Calculated properties

When electrons in Li2TaO3 in C2/m is calculated with HSE06 + spin-orbit coupling, the Seebeck coefficient at 300 K (doping 1e+18 per cm³) is -636 μV/K, the Seebeck coefficient at 300 K (doping 1e+19 per cm³) is -439 μV/K, the Seebeck coefficient at 300 K (doping 1e+20 per cm³) is -246 μV/K and the Seebeck coefficient at 300 K (doping 1e+21 per cm³) is -83 μV/K.
We ran r2SCAN + spin-orbit coupling on conduction electrons in monoclinic Ag2HgGeTe2S2 in C2 (remark: The undoped crystal's own electrons and holes change the coefficient by 10 μV/K or more up to 10¹⁸ per cm³ at 600 K and up to 10¹⁹ at 900 K, and the second set's often at heavier doping and lower temperature too. Those values hang on the gap, and on giving electrons and holes the same relaxation time. r2SCAN usually makes a gap too narrow. HSE06 gives these bands a gap of 0.75 eV) and found that its Seebeck coefficient at 300 K (doping 1e+18 per cm³) is -215 μV/K, its Seebeck coefficient at 300 K (doping 1e+19 per cm³) is -76 μV/K and its Seebeck coefficient at 300 K (doping 1e+20 per cm³) is -54 μV/K.
We ran HSE06 + spin-orbit coupling on conduction electrons in cubic Ag3CrO4F in P-43m and found that its Seebeck coefficient at 300 K (doping 1e+18 per cm³) is -669 μV/K, its Seebeck coefficient at 300 K (doping 1e+19 per cm³) is -471 μV/K, its Seebeck coefficient at 300 K (doping 1e+20 per cm³) is -276 μV/K and its Seebeck coefficient at 300 K (doping 1e+21 per cm³) is -110 μV/K.
When electrons in SrGaAlS4 in P4/nbm is calculated with HSE06 + spin-orbit coupling, the Seebeck coefficient at 300 K (doping 1e+18 per cm³) is -378 μV/K, the Seebeck coefficient at 300 K (doping 1e+19 per cm³) is -190 μV/K and the Seebeck coefficient at 300 K (doping 1e+20 per cm³) is -58 μV/K.
We ran r2SCAN + spin-orbit coupling on hole transport in monoclinic uranyl metaborate (UB2O6) in C2/c (remark: The holes are so heavy that they may hop rather than move in bands, which the calculation assumes) and found that its Seebeck coefficient at 300 K (doping 1e+18 per cm³) is 693 μV/K, its Seebeck coefficient at 300 K (doping 1e+19 per cm³) is 495 μV/K, its Seebeck coefficient at 300 K (doping 1e+20 per cm³) is 300 μV/K and its Seebeck coefficient at 300 K (doping 1e+21 per cm³) is 130 μV/K.
When hole transport in monoclinic ZnGeAsP in Cc is calculated with HSE06 + spin-orbit coupling, the Seebeck coefficient at 300 K (doping 1e+18 per cm³) is 407 μV/K, the Seebeck coefficient at 300 K (doping 1e+19 per cm³) is 235 μV/K, the Seebeck coefficient at 300 K (doping 1e+20 per cm³) is 111 μV/K and the Seebeck coefficient at 300 K (doping 1e+21 per cm³) is 41 μV/K.
We ran r2SCAN + spin-orbit coupling on conduction electrons in triclinic Cu2InAlSe2S2 in P1 (remark: The undoped crystal's own electrons and holes change the coefficient by 10 μV/K or more up to 10¹⁸ per cm³ at 900 K, and the second set's often at heavier doping and lower temperature too. Those values hang on the gap, and on giving electrons and holes the same relaxation time. r2SCAN usually makes a gap too narrow. HSE06 gives these bands a gap of 1.71 eV) and found that its Seebeck coefficient at 300 K (doping 1e+18 per cm³) is -261 μV/K, its Seebeck coefficient at 300 K (doping 1e+19 per cm³) is -100 μV/K and its Seebeck coefficient at 300 K (doping 1e+20 per cm³) is -28 μV/K.
When holes in BaSe3 in P-421m is calculated with HSE06 + spin-orbit coupling, the Seebeck coefficient at 300 K (doping 1e+18 per cm³) is 597 μV/K, the Seebeck coefficient at 300 K (doping 1e+19 per cm³) is 404 μV/K, the Seebeck coefficient at 300 K (doping 1e+20 per cm³) is 246 μV/K and the Seebeck coefficient at 300 K (doping 1e+21 per cm³) is 143 μV/K.